Rb2NaMnF6 (I4/mmm, no. 139) was studied in HSE06, where its calculated Eg equals 3.61 eV.
A (001)-oriented surface of Ag4TeO5 (I4/m, no. 87) (slab thickness = 7.8 Å) was studied in HSE06, where its calculated Eg equals 1.39 eV.